melt-quenched amorphous O₆₆.₆₇Ti₃₃.₃₃, Os on the Ti site by HSE06 (remark: this method failed its lab check; a learned potential made the glass) → standard deviation over sites of the transition level above valence band (+2/+1) 0.24 eV, standard deviation over sites of the transition level above valence band (+1/0) 0.04 eV, standard deviation over sites of the transition level above valence band (0/-1) 0.12 eV, standard deviation over sites of the transition level above valence band (-1/-2) 0.16 eV, standard deviation over sites of the transition level above valence band (0/-2) 0.10 eV